Computed values

Task: estimate the r2SCAN result for substitutional titanium on the hafnium site (Ti_Hf) (site 2 of 2) in Hf2ZrVN4 (#160) (on 1 of 8 sublattice sites) (remark: doubtful: the cells may differ in a second way, such as a distortion that only some of them made, so their differences needn't come from the stated change).
Answer: D(E) averaged from about 0.4 eV below to about 0.4 eV above EF 0.366 states/eV per atom

Task: estimate the MS-B86bl result for Br substituting for Se in Sc2SeS (P63/mmc) (1 in 8).
Answer: D(E) averaged from about 0.4 eV below to about 0.4 eV above EF 0.412 states/eV per atom

Task: estimate the HSE12s result for a neutral sulfur vacancy (VS) (site 4 of 4) in Zr2NbMoS8 (#44) (periodic cell with 24 atoms).
Answer: D(E) averaged from about 0.4 eV below to about 0.4 eV above EF 0.289 states/eV per atom

Q: What does r2SCAN give for V2CuAu3 (#6)?
A: The D(E) averaged from about 0.4 eV below to about 0.4 eV above EF is 0.690 states/eV per atom, the spin polarisation of the electronic states near the Fermi level is 51.94 % and the highest spin moment of any atom is 1.910 Bohr magnetons.

Task: estimate the SOGGA11 result for Pt6Cu3NiAl6 (#107).
Answer: D(E) averaged from about 0.4 eV below to about 0.4 eV above EF 0.383 states/eV per atom

Q: What does r2SCAN+SOC give for InB5P3As3 (Cm)?
A: The D(E) averaged from about 0.4 eV below to about 0.4 eV above EF is 0.109 states/eV per atom.

Task: estimate the PBEsol result for Rh2NiSn (#225).
Answer: D(E) averaged from about 0.4 eV below to about 0.4 eV above EF 1.232 states/eV per atom and highest spin moment of any atom 0.599 Bohr magnetons

Q: What does r2SCAN give for neutral nickel on the platinum site (NiPt) in YPt2Ni3 (#191) (periodic cell with 36 atoms)?
A: The D(E) averaged from about 0.4 eV below to about 0.4 eV above EF is 0.803 states/eV per atom, the spin polarisation of the electronic states near the Fermi level is -45.69 % and the highest spin moment of any atom is 0.645 Bohr magnetons.

Task: estimate the r2SCAN result for a neutral native phosphorus interstitial (P_i) in In2BPAs2 (#44) (periodic cell with 30 atoms).
Answer: D(E) averaged from about 0.4 eV below to about 0.4 eV above EF 0.102 states/eV per atom

Q: What does r2SCAN give for Pt9CuZn2 (#123)?
A: The D(E) averaged from about 0.4 eV below to about 0.4 eV above EF is 0.735 states/eV per atom.

Q: What does PBEsol give for substitutional zirconium on the tantalum site (ZrTa) in MAX-phase Ta2GaC (on 1 of 16 sublattice sites)?
A: The D(E) averaged from about 0.4 eV below to about 0.4 eV above EF is 0.351 states/eV per atom.

Task: estimate the r2SCAN result for a neutral carbon vacancy (VC) (next to 6 Zr) in Hf3Zr3C2N4 (#156) (periodic cell with 36 atoms).
Answer: D(E) averaged from about 0.4 eV below to about 0.4 eV above EF 0.262 states/eV per atom

Task: estimate the HSE06 result for a neutral native gold interstitial (Au_i) in MgAu5Bi (#123) (periodic cell with 28 atoms).
Answer: D(E) averaged from about 0.4 eV below to about 0.4 eV above EF 0.284 states/eV per atom

Q: What does HSEsol give for a neutral W vacancy (site 2 of 2) in TiNb2WC2 (Pm) (24-atom cell)?
A: The D(E) averaged from about 0.4 eV below to about 0.4 eV above EF is 0.387 states/eV per atom.

Task: estimate the r2SCAN+rVV10 result for CoMoP2 (#194).
Answer: D(E) averaged from about 0.4 eV below to about 0.4 eV above EF 0.382 states/eV per atom

Q: What does r2SCAN+D3(BJ) give for a neutral N vacancy (site 1 of 2) in Ti8CN4 (R-3m) (26-atom cell)?
A: The D(E) averaged from about 0.4 eV below to about 0.4 eV above EF is 0.599 states/eV per atom.

Q: What does r2SCAN give for substitutional gallium on the germanium site (GaGe) in Mg2AgGeTe4 (#121) (on 1 of 5 sublattice sites)?
A: The D(E) averaged from about 0.4 eV below to about 0.4 eV above EF is 0.250 states/eV per atom.

Task: estimate the LDA result for a neutral titanium vacancy (VTi) (site 2 of 3) in Ti5N2 (#2) (periodic cell with 28 atoms).
Answer: D(E) averaged from about 0.4 eV below to about 0.4 eV above EF 0.800 states/eV per atom

Q: What does HSEsol give for La2Pd3ZnGe4 (#21)?
A: The D(E) averaged from about 0.4 eV below to about 0.4 eV above EF is 0.330 states/eV per atom.

Task: estimate the HSE06 result for Y4Pd3Cu (#25).
Answer: D(E) averaged from about 0.4 eV below to about 0.4 eV above EF 0.555 states/eV per atom

Task: estimate the HSE06 result for HfZrMoZn (#216).
Answer: D(E) averaged from about 0.4 eV below to about 0.4 eV above EF 0.635 states/eV per atom

Q: What does HISS give for Mo substituting for Ti in TiPt7 (C2/m) (1 in 4)?
A: The D(E) averaged from about 0.4 eV below to about 0.4 eV above EF is 0.625 states/eV per atom.

Task: estimate the HSEsol result for substitutional nickel on the palladium site (NiPd) in CaPdPtGe2 (#119) (on 1 of 5 sublattice sites).
Answer: D(E) averaged from about 0.4 eV below to about 0.4 eV above EF 0.388 states/eV per atom

Q: What does r2SCAN give for substitutional gallium on the carbon site (GaC) (next to 4 Sn) in SnSi3C (#44) (on 1 of 10 sublattice sites)?
A: The D(E) averaged from about 0.4 eV below to about 0.4 eV above EF is 0.073 states/eV per atom.